According to r2SCAN+rVV10, a parallel bilayer of GaSe-type AlS on PtS2 in AbC BccB stacking (sites lettered from the bottom, anions in capitals, strained to a common lattice) (remark: not checked against measurements) has a valence band edge Ev relative to the upper vacuum level (at fractional position 0.27 along the line from Γ to K) of -6.209 eV, a fraction of the VBM probability density in layer 1 from the bottom of 50 %, a fraction of the VBM probability density in layer 2 from the bottom of 50 %, a CBM energy vs. the upper vacuum level (at 0.46 of Γ→M) of -4.517 eV, a fraction of the CBM state localized on layer 1 from the bottom of 98 % and a fraction of the CBM state localized on layer 2 from the bottom of 2 %.
At the r2SCAN + Landauer transport level, Ni impurity at the fcc Rh Σ9 (221)[1-10] symmetric tilt GB (substituting for Rh, 2.31 solute atoms per nm²) (remark: this method missed its lab check on pure metals' clean boundaries; what a magnetic solute adds depends strongly on the functional; the functionals differ on the solute's moment; may not be converged) shows an AR_↑ of 0.956 fΩ m² and a spin-down resistance-area product of 0.865 fΩ m².
According to r2SCAN+rVV10, the reaction O(surface) + 1/2 S2(g) → S(surface) + 1/2 O2(g) on initially bare α-quartz SiO2(0001), closed by siloxane bridges, after replacing 4.9 O per nm² by S (1.44 nm² cell) (remark: not checked against measurements) has a mean energy change of the reaction on going from zero to this coverage of 3.02 eV.
According to r2SCAN with a full core hole, an O atom (neighbours Ga at 1.80 Å (which has 4 O), Ga at 1.91 Å (6 O), Ga at 1.94 Å (6 O)) in amorphous indium gallium oxide with an atomic In:Ga ratio of 1:5 (defect-free, quenched sample 2, 1 eV broadening, energy scale calibrated to ZnO's measured peak) (remark: such values missed their lab check; a learned potential made the glass) has an O K-edge onset energy (σ = 0.25 Mb) of 532.76 eV, an O K-edge XAS centroid (528–548 eV) of 539.10 eV, a X-ray absorption peak energy Ep (O K edge, 1st of 2 peaks) of 534.6 eV and an energy of the 2nd of 2 peaks in the O K-edge XANES of 540.2 eV.
According to rev-vdW-DF2, CH3CH2OH(ads) → CH3CHOH(ads) + H(ads) on Mo(110) at a C6H6 precoverage of 1.7 nm⁻² (1.75 nm² cell) (remark: this method missed its lab check on clean surfaces' barriers; any barrier to entering the layer is left out) has an ETS − E(gas-phase reactant) of -0.14 eV.
According to r2SCAN+rVV10//rev-vdW-DF2, the reaction Ru(tmm)(CO)3(g) + Al(CH3)3(g) → RuAl(s) + 2 CH3CCH(g) + 3 CO(g) + 3/2 H2(g) + CH4(g) (tmm: trimethylenemethane) (remark: this method missed its lab check, putting depositions too far uphill) has an electronic energy of reaction of 4.71 eV, a ΔrG at 200 °C, pi = 1 bar for every gas of 0.69 eV, a ΔrG at 300 °C, pi = 1 bar for every gas of -0.04 eV and a ΔrG at 400 °C, pi = 1 bar for every gas of -0.77 eV.
At the r2SCAN+rVV10 level, the reaction Ga-O + HF → Ga-F + H-O of one molecule with one Ga-O bond in amorphous Ga2O3 (at one 1.9 Å bond picked as typical, with the attacked Ga bonded to 4 O, and the leaving O to 3 Ga at angles of 101° and 137° to the bond, before the molecule comes) (remark: a learned potential made the glass) shows a Bader effective charge of the Ga being attacked of 1.93 e and a Bader charge of the leaving oxygen of -1.31 e.
According to r2SCAN+rVV10, the reaction InCH3(g) + H* → InH(CH3)* (insertion in a surface bond) at a surface Al atom on hydrogen-covered AlN(0001) (H on three top atoms in four, 1.00 nm² cell) has a ZPE correction to the activation barrier, relative to the adsorbed state of -0.04 eV, a ZPE correction to the transition state energy, referenced to the separated reactants of 0.05 eV and a zero-point energy correction to the adsorption energy before reaction of 0.08 eV.
At the LAK with a full core hole on r2SCAN geometries level, an O atom (neighbours In at 2.12 Å (which has 5 O), In at 2.18 Å (6 O), In at 2.22 Å (5 O), In at 2.23 Å (6 O); 2.38 Å from the defect) at an O vacancy (charge +2; the missing O was bonded to 3 In and 1 Zn; nearest metals Zn at 1.9 Å, In at 2.1 Å, In at 2.4 Å, In at 2.9 Å and In at 3.3 Å) in amorphous indium zinc oxide with an atomic In:Zn ratio of 2:1 (1 eV broadening, energy scale calibrated to ZnO's measured peak) (remark: not checked against measurements; a learned potential made the glass; includes a lasting rearrangement of the glass) shows an O K-edge absorption cross section at the 1st of 3 peaks of 1.05 Mb, an O K-edge XANES peak height (absolute cross section, 2nd of 3 peaks) of 0.63 Mb and a photoabsorption cross-section σ at the 3rd of 3 O K-edge peaks of 0.74 Mb.
According to r2SCAN+rVV10, the removal of one surface atom as LaBr3(g) on rearranged hydroxyl-terminated (OH) hexagonal La2O3(0001) slab in which Br atoms replace 5.0 OH groups per nm² (1.20 nm² cell) (remark: not checked against measurements; a rebuilt layer, which a real surface needn't reach; an upper bound) has a minimum removal energy over the sites sampled, any ligands coming from the surface of 6.82 eV.
According to DD-PBE0 on HSE06 geometries, a pair made of a vacancy on the As sublattice and Be replacing Ga in zinc-blende gallium arsenide (charge -1, spin 1/2, about Cs symmetry) (remark: this charge is never the stable one) has a total spin population on the As atoms of 0.35 electrons, a total spin population on the Be atoms of 0.00 electrons and a total spin population on the Ga atoms of 0.64 electrons.
At the ωB97M-V/SMD//B3LYP-D4 with no outer waters level, [Sc(C2O4)(OH)(H2O)4] dissolved in water (pentagonal bipyramidal, singlet, ligand bound by 2 carboxyl O; ligand, in any protonation state: oxalate) shows a HOMO energy of -9.802 eV, an energy of the lowest unoccupied molecular orbital (which may be diffuse) of 0.486 eV, a ΔG_solv (implicit solvent) of -371.9 kJ/mol and a total dipole moment of 30.74 D.
According to HSE06, a substitutional Au impurity in diamond (carbon) (charge -2, spin 1/2, about Cs symmetry, nucleus: C with 3 C at 1.47 to 1.50 Å and 1 Au at 1.91 Å, 3.07 Å from the atom with the most spin, mean of 2 alike) has a smallest-magnitude principal component of the carbon-13 HFC tensor of -2.29 MHz, a ¹³C hyperfine principal value A2 (intermediate in magnitude) of -3.48 MHz, a principal ¹³C hyperfine coupling constant of largest magnitude of 18.0 MHz and a core-polarization correction to the ¹³C Fermi-contact hyperfine coupling of -7.80 MHz.
According to r2SCAN ΔSCF on r2SCAN+rVV10 geometries, a C atom (in a molecule with no bond to the surface; bonded to 3 H and C) of intact adsorbed BuNH2 on Si(100)-(2×1):H,OH with one of each on every dimer and all OH along the same edge of the row (coverage 0.85 per nm²) (remark: the surface is metastable, as it has a lower form) has an EB(C 1s) (adsorbate-free surface E_vac = 0, calibrated to one experimental line) of 289.47 eV.
According to RPBE on rescaled r2SCAN geometries, a freestanding NW (wire axis ∥ [100], D = 0.47 nm) of osmium monosilicide in #221 (4 atoms per repeat, as Os2Si2) (remark: not checked against measurements; run without spin, though it may be magnetic) has an E − E_bulk per atom at 0 K of 1.716 eV atom⁻¹ and an excess energy per unit nominal surface area at 0 K of 2.49 J m-2.
According to HSE06 on r2SCAN geometries, Si-doped InAlP2 (P-4m2, 1.4×10²¹ cm⁻³, 12.5% of Al sites substituted) (ordered alloy, periodic array of neutral dopants, at the undoped r2SCAN lattice, no spin-orbit coupling) (remark: this method missed its lab check) has a calculated Eg(charged) − Eg(neutral) for the undoped host with as many extra electrons in jellium of -0.070 eV.
At the PBEsol ΔSCF on r2SCAN geometries level, a Ti atom (bonded to 5 O at 1.75 to 2.18 Å and 1 N at 2.06 Å; bonded to the added O; 1.9 Å into the amorphous Al2O3 from the electrode's outer plane) at interstitial O (1.7 Å into the amorphous Al2O3 from the electrode's outer plane) in a stack of amorphous Al2O3 sandwiched between TiN(001) electrodes with 5.2 additional O atoms/nm² (remark: atoms' shifts narrowly missed their lab check; one small model of the interface; the stack has a lower, rebuilt form; includes a wider rearrangement of the stack; atoms move off their sites; a final state screened by an electron from the metal, up to 1 eV under the poorly screened one) shows a defect-induced shift in the Ti 2p binding energy of the same atom of 0.42 eV, a Ti 2p initial-state shift referenced to the same atom without the defect of -0.05 eV and a final-state component of the Ti 2p CLS vs. the same atom in the defect-free cell of 0.47 eV.
According to r2SCAN, cobalt monosilicide in #198 (B20 structure, in shear on (001) along [010], other stresses relaxed) has an effective elastic constant of the slowest sound wave at shear strain γ = 15.8% of 26.2 GPa.
At the r2SCAN level, an O atom (bonded to 2 In, 1 Ga and 1 Zn; 3.51 Å from the defect) at an O vacancy (charge 0; the missing O was bonded to 2 In and 2 Zn; nearest metals Zn at 1.5 Å, In at 1.9 Å, In at 2.3 Å, Zn at 2.3 Å and Zn at 3.5 Å) in amorphous In-Ga-Zn oxide (In:Ga:Zn = 3:1:1) (remark: not checked against measurements; a learned potential made the glass; it may ionize in a larger cell; with the core hole its sign may differ) shows an O 1s BE shift (initial state only) vs. mean O BE of the defect-free film of 0.47 eV and a defect-induced initial-state shift in the O 1s binding energy of the same atom of -0.01 eV.
According to HSE06 on r2SCAN geometries, a Zn atom (bonded to 4 O; to 5 O without the defect; 2.33 Å from the defect) at an O vacancy with one H 3.7 Å away (charge -1; as H on metal; the missing O was bonded to 1 In, 1 Ga and 2 Zn; the metals nearest to the vacant site are Zn at 1.6 Å, In at 2.0 Å, In at 2.2 Å, Zn at 2.3 Å and Ga at 3.0 Å) in amorphous indium gallium zinc oxide with an atomic ratio of In:Ga:Zn = 4:2:3 (remark: such values missed their lab check; a learned potential made the glass; it may ionize in a larger cell; metals trap two of the electrons, and in HSE06 such forms are almost never as stable as charge +1) has a C_Q (e²qQ/h) of ⁶⁷Zn of 16.1 MHz.
According to HSE06, F_O in amorphous In-Ga-Zn-O (In:Ga:Zn = 10:1:1) (at an O site originally bonded to Zn at 2.03 Å, In at 2.13 Å, In at 2.16 Å, In at 2.37 Å) (remark: a learned potential made the glass; not checked against measurements; one site in one model; includes a lasting rearrangement of the glass) has a Fermi level, counted upwards from the conduction band minimum, at which the ion takes two electrons and parts into a neutral O vacancy and a distant ion (charge +1) of 0.64 eV.
According to r2SCAN molecular dynamics, the Sb recoil in antimony telluride (tetradymite structure, bonded to 6 Te, 140-atom cell at 0 K, at r2SCAN+rVV10's lattice, kicked about 3° off [000-1], 49° from pointing at a bonded neighbour, on a line that passes 2.3 Å from the Sb atom 4.0 Å ahead) (remark: not checked against measurements) has a minimum recoil energy to leave any persistent lattice defect of 5.51 eV.
According to r2SCAN, an O atom (bonded to 3 In and 1 Zn; 2.63 Å from the defect) at an O vacancy holding one H (charge -1; as H on metal; the missing O was bonded to 4 In; nearest metals In at 1.9 Å, In at 2.1 Å, In at 2.4 Å, In at 2.9 Å and Ga at 3.5 Å) in amorphous indium gallium zinc oxide with an atomic ratio of In:Ga:Zn = 3:2:1 (remark: not checked against measurements; a learned potential made the glass; it may ionize in a larger cell; metals trap two of the electrons, and in HSE06 such forms are almost never as stable as charge +1; without the cell's charged background, about 0.2 eV higher per unit of positive charge; with the core hole its sign may differ) has an O 1s BE shift (initial state only) vs. mean O BE of the defect-free film of -0.25 eV and a defect-induced initial-state shift in the O 1s binding energy of the same atom of -0.05 eV.
According to r2SCAN with a full core hole, an O atom (neighbours Ga at 1.95 Å (which has 4 O), Ga at 1.95 Å (4 O), Ga at 1.97 Å (3 O), Zn at 2.20 Å (4 O); 2.59 Å from the defect) at an O vacancy (charge 0; the missing O was bonded to 2 Ga and 2 Zn; nearest metals Ga at 1.6 Å, Ga at 1.7 Å, Zn at 2.6 Å, Zn at 2.8 Å and Zn at 3.3 Å) in amorphous Ga-Zn oxide (Ga:Zn = 1:2) (1 eV broadening, energy scale calibrated to ZnO's measured peak) (remark: such values missed their lab check; a learned potential made the glass; includes a lasting rearrangement of the glass) has an O K-edge onset energy (σ = 0.25 Mb) of 533.33 eV, an O K-edge XAS centroid (528–548 eV) of 538.43 eV and an O K-edge NEXAFS peak energy (sole peak) of 535.6 eV.